DFT results

At the r²SCAN level, Zr3Mo3C2N4 (P3m1) shows a N(E) within ~0.4 eV of E_F of 0.438 states/eV per atom.
According to PBEsol, Sn3Ge3P5N3 (P-6) has a N(E) within ~0.4 eV of E_F of 0.245 states/eV per atom.
According to vdW-DF, Hf4CNS2 (P-31m) (remark: doubtful) has a N(E) within ~0.4 eV of E_F of 0.322 states/eV per atom.
At the PBE level, β-CuSe (+2.25% uniaxial deformation along [001], cell otherwise fixed) shows a N(E) within ~0.4 eV of E_F of 0.374 states/eV per atom, a ΔE vs. the undeformed cell of 3.026 meV per atom and a uniaxial stress (tension positive) of 2.196 GPa.
At the r²SCAN level, Ti2Ta3Nb3C4 (P3m1) (uniaxial strain ε = -0.5% along [0001]) shows a N(E) within ~0.4 eV of E_F of 0.506 states/eV per atom, a ΔE vs. the undeformed cell of 0.410 meV per atom and a uniaxial stress (tension positive) of -2.055 GPa.
At the SCAN level, WS3 (P6/mmm) shows a N(E) within ~0.4 eV of E_F of 0.497 states/eV per atom.
According to r²SCAN, SbB2N3 (R32) (in the unit cell of AlB2N3) has a N(E) within ~0.4 eV of E_F of 0.056 states/eV per atom.
At the PBEsol level, VCo2NiSi2 (P2_1/m) shows a N(E) within ~0.4 eV of E_F of 0.873 states/eV per atom.
At the PBEsol level, NbSiC2 (P63mc) (P3m1 order with 50% unlike pairs) shows a N(E) within ~0.4 eV of E_F of 0.403 states/eV per atom and a ΔE relative to the P3m1 ordered structure (25% unlike pairs) of 96.33 meV per atom.
At the r²SCAN level, Hf2Ti6CN3 (C2/m) (uniaxial strain ε = -3% along [100]) shows a N(E) within ~0.4 eV of E_F of 0.483 states/eV per atom, a ΔE vs. the undeformed cell of 7.971 meV per atom and a uniaxial stress (tension positive) of -6.612 GPa.
At the PBEsol+SOC level, Ta4WTi2C7 (Cm) (remark: doubtful: the average over energy may be far from the value at the Fermi level itself, and can even change the other way) shows a N(E) within ~0.4 eV of E_F of 0.321 states/eV per atom.
According to PBE, Ta3CN2 (Amm2) (uniaxial strain ε = +1.5% along [010]) has a N(E) within ~0.4 eV of E_F of 0.228 states/eV per atom, a ΔE vs. the undeformed cell of 3.261 meV per atom and a uniaxial stress (tension positive) of 5.981 GPa.
According to optB88-vdW, WMo5N6 (C2/m) (+4.5% shear strain between [100] and [010]) has a N(E) within ~0.4 eV of E_F of 0.489 states/eV per atom.
According to MS2, HfMoO4 (Pc) has a N(E) within ~0.4 eV of E_F of 0.365 states/eV per atom.
According to WC, SrInPb (Pnma) has a N(E) within ~0.4 eV of E_F of 0.401 states/eV per atom.
At the LDA level, rocksalt VO ((110) biaxial strain, ε_∥ = +3%, ε_⊥ = 0) shows a N(E) within ~0.4 eV of E_F of 0.860 states/eV per atom and a largest local magnetic moment (spin contribution) of 1.546 μB.
According to TPSS, AgCuAs2S2 (Pmn2_1) (-1% (010) biaxial strain) has a N(E) within ~0.4 eV of E_F of 0.082 states/eV per atom.
At the WC level, Sr2TiRuO6 (P4/mbm) shows a N(E) within ~0.4 eV of E_F of 0.304 states/eV per atom, a spin polarization P close to the Fermi level of -13.91 % and a largest local magnetic moment (spin contribution) of 0.958 μB.
At the PBE+D3(BJ) level, VZr3S2Se6 (Pm) (on the lattice of HfZr3S2Se6) shows a N(E) within ~0.4 eV of E_F of 0.349 states/eV per atom, a spin polarization P close to the Fermi level of 66.82 % and a largest local magnetic moment (spin contribution) of 1.308 μB.
At the PBEsol level, Ti3VO8 (C2/m) (uniaxial strain ε = +1.5% along [010]) (remark: doubtful) shows a N(E) within ~0.4 eV of E_F of 0.279 states/eV per atom and a spin polarization P close to the Fermi level of 89.60 %.
According to PBE, ordered PdTe0.5Se1.5 (P2_1) has a N(E) within ~0.4 eV of E_F of 0.568 states/eV per atom.
According to PBE, CaZrIr6Si4 (P6/mmm) (P = 3 GPa) has a N(E) within ~0.4 eV of E_F of 0.350 states/eV per atom.
At the LDA level, ordered Ta0.75Nb0.25C (P2/c) shows a N(E) within ~0.4 eV of E_F of 0.321 states/eV per atom.
At the PBE level, LaYCuO4 (Aem2) (-2.4% (010) biaxial strain) shows a N(E) within ~0.4 eV of E_F of 0.175 states/eV per atom, a ΔE vs. the undeformed cell of 11.40 meV per atom and an average in-plane normal stress (+ tensile, − compressive) of -5.525 GPa.